formula	system	method	bond length from Al to the ligand's phosphoryl O [Å]	distance from Al to the nearest coordinated water oxygen [Å]	maximum Al–O distance to coordinated water [Å]
aqueous [Al(C2H6O7P2)(H2O)5]⁺	octahedral, singlet, ligand bound by 1 phosphoryl O, protonated at alcohol O and phosphoryl O ×2; ligand, in any protonation state: 1-hydroxyethane-1,1-diphosphonate	B3LYP-D4/C-PCM with no outer waters	1.815	1.891	1.946